Compound; Case; Functional; Remark; Result
clean Ru(0001); "reaction Ru(acac)2(CO)2 → Ru(acac)2(CO)* + CO* (Ru(acac)2(CO)2 = bis(acetylacetonato)dicarbonylruthenium) at a full inhibitor layer of bis(dimethylamino)dimethylsilane (bound by SiMe2(NMe2)2 → SiC6H17N2* + ½ H2; 1.9 per nm²), supercell area of 1.57 nm²"; optB88-vdW//r2SCAN+rVV10; "not checked against measurements; the inhibitors move aside, over an unknown barrier"; reaction energy (from the separated reactants to the adsorbed products) -0.32 eV
a-HfO2 (6.7 OH/nm²); "reaction O-[C5H10F3Si]* + Hf(NMe2)4 → O-Hf(NMe2)3* + [C5H10F3Si]NMe2 (Hf(NMe2)4 = tetrakis(dimethylamido)hafnium) at a full inhibitor layer of (dimethylamino)dimethyl(3,3,3-trifluoropropyl)silane (bound by SiMe2(C2H4CF3)(NMe2) + H* → SiC5H10F3* + C2H7N; 1.7 per nm²), supercell area of 1.19 nm²"; HSE06-D3(BJ)//r2SCAN+rVV10; "not checked against measurements; one patch of a glass that a learned potential made; other bonds change too"; "reaction energy (from the separated reactants to the adsorbed products) -0.72 eV; reaction energy (from the separated reactants to the separated products) -0.37 eV"